Formula & Case & Functional & Shortest bond from adsorbate C to surface Ir [Å] \\
\hline
(1,5-cyclooctadiene)(ethylcyclopentadienyl)iridium adsorbed on Ir(111), with a quarter layer of O in fcc hollows (2×2) & 0.98 intact molecules per nm² & rev-vdW-DF2 & 2.15 \\